DFT-r2SCAN gives monoclinic Pd8Ag2Bi (#12) a mean Bader basin volume V_Bader of Pd of 16.0 Å^3, a mean Bader basin volume V_Bader of Ag of 15.5 Å^3 and a mean Bader basin volume V_Bader of Bi of 17.9 Å^3.
DFT-r2SCAN gives trigonal YScPt2Ga2 (#164) an ε_2 at 0.5 eV excluding the intraband (Drude) term of 50, an ε_2 at 0.75 eV excluding the intraband (Drude) term of 25, an ε_2 at 1 eV excluding the intraband (Drude) term of 21, an ε_2 at 1.25 eV excluding the intraband (Drude) term of 16, an ε_2 at 1.5 eV excluding the intraband (Drude) term of 15 and an ε_2 at 2 eV excluding the intraband (Drude) term of 8.9.